First-principles data

| Formula | Functional | Remark | Result |
|---|---|---|---|
| MnTe(0001) grown on Sc2O2S(0001) | r²SCAN+rVV10 | - | work of separation 0.20 J/m²; shortest distance across 3.29 Å; interface dipole -0.19 eV |
| YAlO3(001) grown on Rh(110) | r²SCAN+rVV10 | an idealized interface; this method failed its lab check | inverse interface capacitance with frozen ions -0.2 m²/F; added equivalent oxide thickness with frozen ions -0.1 Å |
| interface of Al0.5Ga0.5Sb with GaAs0.125Sb0.875 (substrate: GaSb(001)) | HSE06 with spin–orbit coupling | - | electron barrier from the first layer into the second -0.537 eV; hole barrier from the first layer into the second -0.209 eV; calculated first layer's gap 1.184 eV; calculated second layer's gap 0.438 eV |
| β-Ga2O3(010)–VPd3 interface | r²SCAN with HSE06 band edges | this method failed its lab check | electron barrier 0.64 eV; hole barrier 3.55 eV |
| CuAl2(101) grown on Ca3SnO(100) | r²SCAN+rVV10 | this method failed a lab check: work of separation | work of separation 1.30 J/m² |
| P-3m1 Co2AlSi2(0001) on Fm-3m Ir2P(111) | r²SCAN+rVV10 | - | work of separation 3.96 J/m²; shortest distance across 2.44 Å; contact potential 0.10 eV |
| IrO2(101) grown on BeO(10-10) | r²SCAN+rVV10 | this method failed a lab check: work of separation | work of separation 2.09 J/m² |
| AlInP2(112) [zincblende (110)] deposited on Ga2AsP(100) [zincblende (110)], lattice match 3 | hybrid DFT (HSE06) | not checked against measurements | valence offset (film less substrate) -0.39 eV; conduction offset (film less substrate) 0.03 eV |
| amorphous Si0.7La0.3O1.85 on GaN | r²SCAN with hybrid band edges | a learned potential made the glass; this method failed a lab check: barrier for electrons | electron barrier 3.332 eV |
| interface of Hg0.6875Zn0.25Cd0.0625Se with Zn0.3125Cd0.6875Se (substrate: ZnTe(110)) | HSE06 with spin–orbit coupling | - | electron barrier from the first layer into the second 0.788 eV; hole barrier from the first layer into the second 0.329 eV; calculated first layer's gap 0.307 eV; calculated second layer's gap 1.423 eV |
| LiTl(110) grown on ZnSnAs2(110) | r²SCAN+rVV10 | this method failed a lab check: work of separation | work of separation 1.10 J/m² |
| W(110) on NiGe(210) | r²SCAN+rVV10 | - | work of separation 3.73 J/m²; work of adhesion (at most twice the metal's surface energy) 3.73 J/m²; contact angle 93 degrees; spacing 1.92 Å |